## Co2 Sc1 Ti2 [I4/mmm, tetragonal]
DFT-r2SCAN results
shear modulus: 39.9 GPa
Young's modulus: 109 GPa
Poisson ratio: 0.37
density: 5.44 g/cm³
hydrostatic bulk modulus: 139 GPa
universal anisotropy index: 0.55

## Zr2Rh3Ga9 [Cmcm]
DFT-r2SCAN results
electrons per atom (filled shells, Zr 4d): 3.1
band centre from the Fermi level (filled shells, Zr 4d): -2.78 eV
electrons per atom (filled shells, Rh 4d): 8.4
band centre from the Fermi level (filled shells, Rh 4d): -3.53 eV
electrons per atom (filled shells, Ga 4s): 1.0
band centre from the Fermi level (filled shells, Ga 4s): -7.53 eV